Computed values

Calculations on Mg<sub>Ta</sub> in CuAl2-type Ta<sub>2</sub>Ni (1 in 16) with r2SCAN meta-GGA yield a lattice parameter a of 6.177 Å, a lattice parameter c of 4.860 Å, an average distance from the dopant site to its 15 nearest neighbors of 2.995 Å and a volume change per atom of -0.015 %. Calculations on Mo<sub>Bi</sub> in CaBi<sub>2</sub>O<sub>6</sub> (P4<sub>2</sub>/mnm) (1 in 8) with r2SCAN meta-GGA yield a lattice parameter a of 5.006 Å, a lattice parameter c of 10.07 Å, an average distance from the dopant site to its 6 nearest neighbors of 1.934 Å and a volume change per atom of -0.685 %. Calculations on BaPdTe (I4<sub>1</sub>md) with r2SCAN meta-GGA yield a lattice parameter a of 4.660 Å, a lattice parameter c of 16.36 Å, a density ρ of 6.944 g cm⁻³, a ⟨d<sub>NN</sub>⟩ of 2.988 Å and a minimum atomic pair distance r<sub>min</sub> of 2.701 Å. Calculations on AgCuHgGeTe<sub>4</sub> (I-4) with r2SCAN meta-GGA yield a lattice parameter a of 6.325 Å and a lattice parameter c of 12.16 Å. With r2SCAN+D3(BJ), we obtain for Te substituting for Se in HfSn2Se6 (R-3) (1 in 24) a lattice parameter a of 6.635 Å, a lattice parameter c of 18.91 Å, an average distance from the dopant site to its 3 nearest neighbors of 2.912 Å and a volume change per atom of 1.156 %. Calculations on F<sub>O</sub> (site 3 of 3) in Mg<sub>3</sub>Pb<sub>3</sub>P<sub>2</sub>TeO<sub>14</sub> (P321) (1 in 28) with HSE06 hybrid DFT yield a lattice parameter a of 8.477 Å, a lattice parameter c of 5.296 Å, a mean dopant–nearest-neighbour distance of 1.616 Å and a volume change per atom of 2.116 %. With GGA-PBEsol, we obtain for Au<sub>2</sub>Al (Fmmm) a lattice parameter a of 4.701 Å, a b-axis length of 4.707 Å, a density ρ of 14.45 g cm⁻³, a ⟨d<sub>NN</sub>⟩ of 2.721 Å and an Au–neighbour distance averaged over the 14 closest atoms of 2.956 Å. With r2SCAN meta-GGA, we obtain for SrAg2AlSe4 (I222) a lattice parameter a of 7.049 Å, a b-axis length of 7.124 Å, a lattice parameter c of 7.873 Å, a density ρ of 5.429 g cm⁻³, a ⟨d<sub>NN</sub>⟩ of 2.545 Å and a minimum atomic pair distance r<sub>min</sub> of 2.387 Å.